DFT results

With PBE0-D3(BJ)//ωB97X-D3(BJ), we obtain for the dissociation of an isolated CF3CF2CH3 molecule into CH3CFCF3 and F⁻ upon capture of a free electron (parent molecule: 1,1,1,2,2-pentafluoropropane) (remark: not checked against measurements) a thermochemical threshold energy at 0 K of 1.67 eV.
With B2GP-PLYP-D3(BJ)//ωB97X-D3(BJ), we obtain for the polar dissociation of an isolated ZrH2F molecule to ZrHF⁺ and H⁻ by electron impact (remark: not checked against measurements) a thermochemical threshold energy at 0 K of 9.63 eV.
Calculations on electron-impact polar dissociation of IrBr gas to Br⁻ + Ir⁺ with PBE0-D3(BJ)//ωB97X-D3(BJ) (remark: not checked against measurements; a ground state's spin is unsure) yield a thermochemical threshold energy at 0 K of 8.63 eV.
Calculations on dissociative ionization of gas-phase C2F5 by electron impact to give CF3CF⁺ + F + 2e⁻ (parent molecule: pentafluoroethyl radical) with CCSD(T)//ωB97X-D3(BJ) (remark: not checked against measurements) yield a thermochemical threshold energy at 0 K of 15.17 eV.